Computed values

With r2SCAN, we obtain for orthorhombic Y3Au4In2 (space group Amm2, No. 38) a permittivity at 633 nm (ε1) of -2.2 and a permittivity at 633 nm (ε2) of 21.
With r2SCAN, we obtain for Ti2PdC (space group Cmcm) a permittivity at 633 nm (ε1) of 1.3 and a permittivity at 633 nm (ε2) of 22.
With r2SCAN+rVV10, we obtain for Sr6Sb3O2 (space group I4/mmm) a permittivity at 633 nm (ε1) of 5.6 and a permittivity at 633 nm (ε2) of 0.39.
With r2SCAN, we obtain for orthorhombic La2PdSn6 (space group Amm2, No. 38) a permittivity at 633 nm (ε1) of -0.87 and a permittivity at 633 nm (ε2) of 18.
With r2SCAN, we obtain for rhombohedral Ca2YAl9 (space group R-3m, No. 166) a permittivity at 633 nm (ε1) of -11 and a permittivity at 633 nm (ε2) of 28.
Calculations on monoclinic Hf4Ir2In5 (space group P2/m, No. 10) with r2SCAN yield a permittivity at 633 nm (ε1) of 0.47 and a permittivity at 633 nm (ε2) of 22.
Calculations on monoclinic Pt2Cu3Zn8 (space group C2/m, No. 12) with r2SCAN yield a permittivity at 633 nm (ε1) of -12 and a permittivity at 633 nm (ε2) of 14.
Calculations on hexagonal Hf5Si3 (space group P63/mcm, No. 193) with r2SCAN yield a permittivity at 633 nm (ε1) of 7.1 and a permittivity at 633 nm (ε2) of 23.
Calculations on Rb3Sb2OCl10 (space group I4/mmm) with r2SCAN+rVV10 yield a permittivity at 633 nm (ε1) of 2.9 and a permittivity at 633 nm (ε2) of 0.02.
Calculations on ScHfNi4 (space group F-43m) with r2SCAN yield a permittivity at 633 nm (ε1) of -19 and a permittivity at 633 nm (ε2) of 24.
With r2SCAN, we obtain for tetragonal NbPd2Ag (space group P4/mmm, No. 123) a permittivity at 633 nm (ε1) of -4.5 and a permittivity at 633 nm (ε2) of 17.
With r2SCAN, we obtain for cubic BaRhZn3 (space group Pm-3m, No. 221) a permittivity at 633 nm (ε1) of 5.6 and a permittivity at 633 nm (ε2) of 8.0.